Calculated properties

We ran DFT (r2SCAN) on Zn₃ScGaO₆ [R3m, rhombohedral] and found that its pressure coefficient of the band gap dE_g/dP is 17.0 meV/GPa, its calculated dE_g/d ln V is -2.91 eV, its calculated direct-gap volume deformation potential aV is -2.92 eV and its bulk modulus under hydrostatic loading is 171 GPa.

When Ag₂GeSiTe₄ [Fmm2, orthorhombic] is calculated with r²SCAN+rVV10, the pressure coefficient of the band gap dE_g/dP is 2.2 meV/GPa, the calculated dE_g/d ln V is -0.08 eV, the calculated direct-gap volume deformation potential aV is -0.67 eV and the bulk modulus under hydrostatic loading is 37.1 GPa.

We ran DFT (r2SCAN) on Ca2YSbO6 [R3] and found that its pressure coefficient of the band gap dE_g/dP is 59.0 meV/GPa, its calculated dE_g/d ln V is -8.20 eV, its calculated direct-gap volume deformation potential aV is -8.82 eV and its bulk modulus under hydrostatic loading is 139 GPa.

When BaLaCuSe3 [Cmcm] is calculated with r²SCAN+rVV10, the pressure coefficient of the band gap dE_g/dP is -20.3 meV/GPa, the calculated dE_g/d ln V is 0.94 eV, the calculated direct-gap volume deformation potential aV is -0.16 eV and the bulk modulus under hydrostatic loading is 46.5 GPa.